| Formula | System | Functional | Remark | Electron-impact ionization rate coefficient (Maxwellian electrons, kT = 2 eV) [m³/s] | Electron-impact ionization rate coefficient (Maxwellian electrons, kT = 3 eV) [m³/s] | Electron-impact ionization rate coefficient (Maxwellian electrons, kT = 5 eV) [m³/s] | Electron-impact ionization rate coefficient (Maxwellian electrons, kT = 10 eV) [m³/s] |
|---|---|---|---|---|---|---|---|
| gaseous CoCl2(tmeda) | name: dichloro(tetramethylethylenediamine)cobalt | binary-encounter-Bethe (BEB) theory on G0W0 levels//ωB97X-D3(BJ) | not checked against measurements | 8.2e-16 | 6.4e-15 | 4.1e-14 | 2.1e-13 |